Computed values

We ran r2SCAN on Hf₂TiPt₄Sb₄ (space group I4̄2m, tetragonal) (300 K) and found that its frequency below which heat is carried in 100 nm grains (50%) is 57 cm-1 and its frequency below which heat is carried in 100 nm grains (90%) is 123 cm-1.
When MnPtF6 (space group R-3) (at 600 K) is calculated with r2SCAN+U, the frequency below which heat is carried in 100 nm grains (50%) is 55 cm-1 and the frequency below which heat is carried in 100 nm grains (90%) is 162 cm-1.
When Rb₂Al₂Sb₂O₇ (space group P3̄m1, trigonal) (600 K) is calculated with r2SCAN, the frequency below which heat is carried in 100 nm grains (50%) is 57 cm-1 and the frequency below which heat is carried in 100 nm grains (90%) is 272 cm-1.
We ran r2SCAN+U on Ba₃Bi₂FeO₉ (space group P3̄m1, trigonal) (300 K) and found that its frequency below which heat is carried in 100 nm grains (50%) is 90 cm-1 and its frequency below which heat is carried in 100 nm grains (90%) is 274 cm-1.
We ran r2SCAN on defect stannite zinc gallium selenide (300 K) and found that its frequency below which heat is carried in 100 nm grains (50%) is 55 cm-1 and its frequency below which heat is carried in 100 nm grains (90%) is 104 cm-1.
When MgHfO3 (space group R3c) (at 600 K) is calculated with r2SCAN, the frequency below which heat is carried in 100 nm grains (50%) is 84 cm-1 and the frequency below which heat is carried in 100 nm grains (90%) is 159 cm-1.
When La₂PdO₄ (space group P4/ncc, tetragonal) (300 K) is calculated with r2SCAN, the frequency below which heat is carried in 100 nm grains (50%) is 61 cm-1 and the frequency below which heat is carried in 100 nm grains (90%) is 178 cm-1.
When MgMnGa₄Se₈ (space group C2, monoclinic) (300 K) is calculated with r2SCAN+rVV10, the frequency below which heat is carried in 100 nm grains (50%) is 45 cm-1 and the frequency below which heat is carried in 100 nm grains (90%) is 92 cm-1.
We ran r2SCAN on Ba₂Ta₂TeO₁₀ (space group Pbca, orthorhombic) (600 K) and found that its frequency below which heat is carried in 100 nm grains (50%) is 48 cm-1 and its frequency below which heat is carried in 100 nm grains (90%) is 307 cm-1.
We ran r2SCAN+rVV10 on MgGa₂Te₄ (space group I4̄, tetragonal) (300 K) and found that its frequency below which heat is carried in 100 nm grains (50%) is 38 cm-1 and its frequency below which heat is carried in 100 nm grains (90%) is 76 cm-1.
We ran r2SCAN on BaMg₂FeH₈ (space group P3̄m1, trigonal) (300 K) and found that its frequency below which heat is carried in 100 nm grains (50%) is 87 cm-1 and its frequency below which heat is carried in 100 nm grains (90%) is 252 cm-1.
When lithium indium molybdate (space group C2/c, monoclinic) (600 K) is calculated with r2SCAN, the frequency below which heat is carried in 100 nm grains (50%) is 78 cm-1 and the frequency below which heat is carried in 100 nm grains (90%) is 540 cm-1.
We ran r2SCAN on copper pyroarsenate (space group C2/c, monoclinic) (300 K) and found that its frequency below which heat is carried in 100 nm grains (50%) is 70 cm-1 and its frequency below which heat is carried in 100 nm grains (90%) is 270 cm-1.
When InF₂ (space group C2/c, monoclinic) (300 K) is calculated with r2SCAN, the frequency below which heat is carried in 100 nm grains (50%) is 48 cm-1 and the frequency below which heat is carried in 100 nm grains (90%) is 409 cm-1.
When vacancy-ordered double perovskite cesium chloroplatinate (space group Fm3̄m, cubic) (300 K) is calculated with r2SCAN+rVV10, the frequency below which heat is carried in 100 nm grains (50%) is 36 cm-1 and the frequency below which heat is carried in 100 nm grains (90%) is 56 cm-1.
When Ba2YInS5 (space group Cmc21) (at 600 K) is calculated with r2SCAN+rVV10, the frequency below which heat is carried in 100 nm grains (50%) is 49 cm-1 and the frequency below which heat is carried in 100 nm grains (90%) is 128 cm-1.
We ran r2SCAN+U on MgNiO₃ (space group R3̄, rhombohedral) (600 K) and found that its frequency below which heat is carried in 100 nm grains (50%) is 144 cm-1 and its frequency below which heat is carried in 100 nm grains (90%) is 325 cm-1.
We ran r2SCAN+rVV10 on C₂H₁₃B₁₁KNO (space group C2/m, monoclinic) (300 K) and found that its frequency below which heat is carried in 100 nm grains (50%) is 42 cm-1 and its frequency below which heat is carried in 100 nm grains (90%) is 96 cm-1.
When CuAl₅Se₈ (space group P4̄2m, tetragonal) (600 K) is calculated with r2SCAN, the frequency below which heat is carried in 100 nm grains (50%) is 48 cm-1 and the frequency below which heat is carried in 100 nm grains (90%) is 111 cm-1.
We ran r2SCAN+U on Rb₂CrF₅ (space group Pnma, orthorhombic) (300 K) and found that its frequency below which heat is carried in 100 nm grains (50%) is 47 cm-1 and its frequency below which heat is carried in 100 nm grains (90%) is 250 cm-1.
When RbPt₂S₃ (space group R3̄m, rhombohedral) (600 K) is calculated with r2SCAN, the frequency below which heat is carried in 100 nm grains (50%) is 69 cm-1 and the frequency below which heat is carried in 100 nm grains (90%) is 172 cm-1.
We ran r2SCAN on SrCaIn₄O₈ (space group R3m, rhombohedral) (600 K) and found that its frequency below which heat is carried in 100 nm grains (50%) is 55 cm-1 and its frequency below which heat is carried in 100 nm grains (90%) is 168 cm-1.
When CeMnAsO (space group P4/nmm, tetragonal) (300 K) is calculated with r2SCAN, the frequency below which heat is carried in 100 nm grains (50%) is 79 cm-1 and the frequency below which heat is carried in 100 nm grains (90%) is 309 cm-1.
When Li4Al3Ge3O12I (space group P-43n) (at 600 K) is calculated with r2SCAN, the frequency below which heat is carried in 100 nm grains (50%) is 72 cm-1 and the frequency below which heat is carried in 100 nm grains (90%) is 162 cm-1.
We ran r2SCAN+U on ZnFeTi(PO₄)₃ (space group R3c, rhombohedral) (300 K) and found that its frequency below which heat is carried in 100 nm grains (50%) is 71 cm-1 and its frequency below which heat is carried in 100 nm grains (90%) is 293 cm-1.
We ran r2SCAN on BaSr₂O₃ (space group P3̄m1, trigonal) (300 K) and found that its frequency below which heat is carried in 100 nm grains (50%) is 83 cm-1 and its frequency below which heat is carried in 100 nm grains (90%) is 254 cm-1.
When La₂WO₆ (space group P2₁2₁2₁, orthorhombic) (300 K) is calculated with r2SCAN, the frequency below which heat is carried in 100 nm grains (50%) is 45 cm-1 and the frequency below which heat is carried in 100 nm grains (90%) is 144 cm-1.
We ran r2SCAN+rVV10 on Rb₂ZnGeSe₄ (space group I4̄2m, tetragonal) (300 K) and found that its frequency below which heat is carried in 100 nm grains (50%) is 48 cm-1 and its frequency below which heat is carried in 100 nm grains (90%) is 125 cm-1.
We ran r2SCAN+U on Co(SO₄)F (space group P1̄, triclinic) (600 K) and found that its frequency below which heat is carried in 100 nm grains (50%) is 83 cm-1 and its frequency below which heat is carried in 100 nm grains (90%) is 346 cm-1.
We ran r2SCAN+rVV10 on CsYbSe₂ (space group P6₃/mmc, hexagonal) (300 K) and found that its frequency below which heat is carried in 100 nm grains (50%) is 46 cm-1 and its frequency below which heat is carried in 100 nm grains (90%) is 80 cm-1.
When Cs₃Cr₂Cl₉ (space group P6₃/mmc, hexagonal) (300 K) is calculated with r2SCAN+U+rVV10, the frequency below which heat is carried in 100 nm grains (50%) is 32 cm-1 and the frequency below which heat is carried in 100 nm grains (90%) is 71 cm-1.
When Bi₂InS₄Cl (space group C2/m, monoclinic) (300 K) is calculated with r2SCAN+rVV10, the frequency below which heat is carried in 100 nm grains (50%) is 53 cm-1 and the frequency below which heat is carried in 100 nm grains (90%) is 194 cm-1.